Ta5Tc4Os (P4/mmm, #123) was studied in r2SCAN, where its resistivity × MFP, worst axis equals 26.0 ×10⁻¹⁶ Ω m².

Ca3Al5 (P63/mmc) was studied in r2SCAN, where its aluminum 3p occupation number per atom equals 2.6 and its EF-referenced center of mass of the occupied Al 3p partial DOS equals -2.54 eV.

KPSeS2 (Immm, #71) was studied in HSE06, where its calculated bandgap energy equals 2.19 eV.

NbVWMo (F-43m, #216) was studied in r2SCAN, where its reflectance (λ = 450 nm) equals 57 %, its reflectance (λ = 550 nm) equals 57 %, its reflectance (λ = 633 nm) equals 55 % and its reflectance (λ = 650 nm) equals 55 %.

SrV4O9 (P4/n) was studied in r²SCAN+U, where its mean local plus induced spin moment per V atom equals 1 Bohr magnetons.

Within r2SCAN, Ag2Sc2PuS6 (C2/m, #12) is found to have a ⟨V_Bader⟩(Ag) of 19.5 Å^3, a ⟨V_Bader⟩(Sc) of 10.2 Å^3, a ⟨V_Bader⟩(Pu) of 18.1 Å^3 and a ⟨V_Bader⟩(S) of 27.6 Å^3.

Within r2SCAN, ScMgRhCu (F-43m, #216) is found to have a ⟨V_Bader⟩(Sc) of 10.5 Å^3, a ⟨V_Bader⟩(Mg) of 5.6 Å^3, a ⟨V_Bader⟩(Rh) of 27.5 Å^3 and a ⟨V_Bader⟩(Cu) of 19.9 Å^3.

Sc5CoPd4 (P4/mmm, #123) was studied in r2SCAN, where its modulus of elasticity in shear equals 45.3 GPa, its E-modulus equals 120 GPa, its Poisson's ratio (μ) equals 0.33, its mass density equals 6.76 g cm⁻³, its bulk modulus B equals 117 GPa and its AU equals 0.03.

In the lab, Rb2Ag2GeSe4 (orthorhombic) shows a band gap of 1.83 eV. Within HSE06, Rb2Ag2GeSe4 (Fddd, #70) is found to have a calculated bandgap energy of 2.19 eV.

CuSe3Br (Pmna, #53) was studied in r2SCAN, where its ΔE(VB1–VB2) equals 0.00 eV.

Within r2SCAN, YPt2ZnAl (I-4m2) is found to have a formation enthalpy of -1.04 eV/atom.

Within r2SCAN, Hf2TiGa (P4/mmm, #123) is found to have a real part ε1 of the complex permittivity for 633 nm light of -6.8 and an ε2 at 633 nm of 26.

Pb2NiTeO6 (Fm-3m, #225) was studied in r²SCAN+U shifted to the HSE06 gap, where its n(0) equals 2.29, its optical dielectric constant equals 5.24, its real part of the complex refractive index at 589 nm equals 2.36, its νd equals 25, its direct absorption onset at α = 1 μm⁻¹ equals 4.29 eV and its calculated excess of the optical onset over the energy gap equals 0.80 eV.

C7H14ClN10O6Sm (P-1, #2) was studied in r²SCAN+rVV10, where its ⟨q_Bader⟩(Sm) equals 2.33 e, its ⟨q_Bader⟩(C) equals 1.14 e, its ⟨q_Bader⟩(O) equals -1.27 e, its ⟨q_Bader⟩(N) equals -0.63 e, its ⟨q_Bader⟩(H) equals 0.32 e and its ⟨q_Bader⟩(Cl) equals -0.76 e.

Within r2SCAN, HfPd4Pt4 (I4/mmm, #139) is found to have a width of the hyperbolic region of 0.00 eV and a mean imaginary part of the interband dielectric function from 800 to 2500 nm of 44.

Sr2Rh4InGe3 (P-4m2) was studied in r2SCAN, where its lightness in the CIE L*a*b* color space equals 79, its a* equals 0.00, its colour coordinate b* equals 5 and its CIELAB chroma equals 5.